crystal; symmetry; system; theory; density of states N(E) averaged over approximately EF ± 0.2 eV [states/eV per atom]; maximum spin magnetic moment on a single atom [Bohr magnetons]
CoAl; No. 221; fixed SiCo cell; LDA; 0.365; 0.000